Computed values

- reaction Co(Me-amd)* → Co(CH3NC(CH3)NCH2)* + H* on Co/Si-terminated CoSi2(110), Me-amd: N,N'-dimethylacetamidinate: harmonic transition-state theory on rev-vdW-DF2 (remark: this method missed its lab check on barriers) log10 of the forward rate constant in s⁻¹ (200 °C) 5.6, log10 of the forward rate constant in s⁻¹ (300 °C) 6.9, log10 of the forward rate constant in s⁻¹ (400 °C) 7.8, log10 of the backward rate constant in s⁻¹ (300 °C, per site at unit coverages) 7.0
- monoclinic HfO2 in P21/c, mercury incorporated on the hafnium sublattice, in its lowest form at each charge: DD-r2SCAN (remark: not checked against measurements) relaxation volume (charge -2, Fermi level at the valence band top) 11.2 Å³, relaxation volume (charge -2, Fermi level at the conduction band bottom) 8.7 Å³, slope of the formation energy with tensile biaxial strain in the (001) plane (charge -2, Fermi level at the valence band top) -242 meV/%, slope of the formation energy with tensile strain under uniaxial stress along [100] (charge -2, Fermi level at the valence band top) -135 meV/%
- bare Si(100), with buckled dimers (p(2×2)), C atom (bonded to H, N and C; one of 2 alike) of intact adsorbed pyridine, coverage 0.85 per nm²: r2SCAN ΔSCF on r2SCAN+rVV10 geometries (remark: less sure, as electrons probably drifted into a level that the hole pulls down) core-level C 1s binding energy (from the vacuum level of the adsorbate-free surface, calibrated to one measured line) 290.89 eV
- wurtzite AlN with Mg on 12.5% of the cation sites and Hf on 12.5% of the cation sites, with the dopants filling adjacent basal planes in turn, stress-free, Al36Mg6Hf6N48 cell: r2SCAN+rVV10 mean Bader charge of Mg 1.69 e, mean Bader charge of Al 2.49 e, mean Bader charge of Hf 2.25 e, mean Bader charge of N -2.36 e
- β-Si3N4(0001) with 6.0 Si-H and 6.0 NH per nm², reaction Si-H* + RuO4 → Si-(RuO4·H)*, 1.50 nm² cell, gas at 10 Pa: transition-state theory on optB88-vdW//r2SCAN+rVV10 (remark: r2SCAN+rVV10 missed its lab check on sticking probabilities; an electron probably moves on adsorption) Arrhenius activation energy of the reaction from the adsorbed state (250 °C) 0.28 eV, log10 of the rate constant of the reaction from the adsorbed state in s⁻¹ (250 °C) 9.5
- bare α-quartz SiO2(0001), closed by siloxane bridges, reaction Hf(NEtMe)4 → Hf(NEtMe)3* + NEtMe* (dissociative adsorption), 1.44 nm² cell: ωB97M-V//r2SCAN+rVV10 (remark: not checked against measurements; may be largely strain) reaction energy (from the separated reactants to the product) 2.18 eV
- Mo(110) (clean surface), C atom (in C5H4; bonded to H and 2 C, and to 2 Mo of the surface; one of 2 alike) of the adsorbed product of the step C5H5* → C5H4* + H* (earlier: Cp is adsorbed alone), coverage 0.89 per nm²: RPBE ΔSCF on r2SCAN+rVV10 geometries (remark: not checked against measurements; the product may have lower forms) core-level C 1s binding-energy shift (relative to C bonded to H and 2 C in gaseous CpH, 1.35 and 1.46 Å from its heavy neighbours, after adding the adsorbate-free surface's work function) -1.15 eV
- gaseous Co(acac), name: (acetylacetonato)cobalt: binary-encounter-Bethe (BEB) theory on Hartree-Fock orbitals with an ωB97M-V threshold (remark: not checked against measurements; Hartree-Fock's electronic state may differ from DFT's) total electron-impact ionization cross section at 50 eV 14.3 Å², total electron-impact ionization cross section at 70 eV 15.6 Å², total electron-impact ionization cross section at 100 eV 15.7 Å², total electron-impact ionization cross section at 200 eV 13.3 Å², total electron-impact ionization cross section at 500 eV 8.30 Å², total electron-impact ionization cross section at 1000 eV 5.18 Å²
- Al(Me-amd)(C2H5)2 adsorbed on Al/Sc-terminated Al3Sc(111), Me-amd: N,N'-dimethylacetamidinate: detailed balance with unit sticking on r2SCAN+rVV10//rev-vdW-DF2 (remark: the same calculation in rev-vdW-DF2 missed its lab check on binding energies) log10 of the desorption rate constant in s⁻¹ (200 °C) 5.9, log10 of the desorption rate constant in s⁻¹ (300 °C) 8.6, log10 of the desorption rate constant in s⁻¹ (400 °C) 10.4
- CN/Al3Ti(110) adlayer system with Al termination, 1.4 nm² cell: optB88-vdW//rev-vdW-DF2 (remark: not checked against measurements; the surface itself rearranges; at best metastable in rev-vdW-DF2; may be far too high, as forms that rebuild the surface were set aside) mean formation energy per adsorbate (10.0 per nm², against CH4(g), NH3(g) and H2(g)) 1.97 eV
- rutile TiO2 with 2 Ga for Ti and 1 O vacancy in 8 formula units, lowest arrangement found, (110) film at -2% biaxial strain, space group Cm, the ideal rutile cell's axes a ≤ b, single domain at 0 K and fixed strain: DFT-PBEsol (remark: the same calculation in r2SCAN+rVV10 missed its lab check; for one orientation of the dopants; the cell is polar, so this may be a frozen ferroelectric's response; undoped rutile TiO2 comes out much too soft) mean static permittivity 70.5, static permittivity normal to the film 132, static permittivity along a 87.0, static permittivity along b 87.0, static permittivity along c 37.4
- amorphous mixed oxide of indium, gallium and zinc in the atomic proportions 1:3:6, H that isn't a hydroxyl's at interstitial H (charge 0; with a neutral H atom or a hole on O): DFT-r2SCAN (remark: a learned potential made the glass; such forms are almost never the stable ones; some sites aren't minima in HSE06; most sites ionize in HSE06) isotropic ¹H hyperfine coupling (mean over 11 sites) 747 MHz, isotropic ¹H hyperfine coupling (lowest of 11 sites) 302 MHz, isotropic ¹H hyperfine coupling (highest of 11 sites) 1142 MHz, scatter (1σ) of the isotropic ¹H hyperfine coupling (over 11 sites) 249 MHz
- hexagonal GaN, defect pair of calcium incorporated on the gallium sublattice and a vacant nitrogen site, net spin 1 μB at charge +1 and 0 μB at charge 0: DD-r2SCAN (remark: from an extrapolated curve; such barriers missed their lab check, and real ones can be far lower) classical capture barrier from the configuration-coordinate curves (hole capture at charge 0) 0.04 eV
- C-type Y2O3, defect pair of an oxygen interstitial and an oxygen interstitial, in its lowest form at each charge: DFT-r2SCAN (remark: not checked against measurements) lowest principal value of the elastic dipole (positive if it expands the crystal) (charge -2, Fermi level at the valence band top) 12.2 eV, middle principal value of the elastic dipole (positive if it expands the crystal) (charge -2, Fermi level at the valence band top) 16.1 eV, highest principal value of the elastic dipole (positive if it expands the crystal) (charge -2, Fermi level at the valence band top) 21.7 eV
- gas-phase reaction InMe2(dmae) → InMe2 + dmae, dmae: 2-dimethylaminoethoxo: CCSD(T)//PBE0-D3(BJ) (remark: not checked against measurements) bond dissociation enthalpy at 298 K 413.9 kJ/mol
- underdense amorphous InGaZnO4 of density 5.24 g/cm³, O atom (bonded to 2 Ga and 1 Zn; 2.75 Å from the defect) at an O vacancy holding two H (charge +2; as one H on metal and a hydroxyl; the missing O was bonded to 2 Ga and 1 Zn; nearest metals Ga at 1.8 Å, Zn at 2.0 Å, Ga at 2.7 Å, Zn at 3.1 Å and Zn at 3.6 Å): DFT-r2SCAN (remark: such values missed their lab check; a learned potential made the glass) quadrupole coupling C_Q of ¹⁷O -5.00 MHz, field-gradient asymmetry η 0.83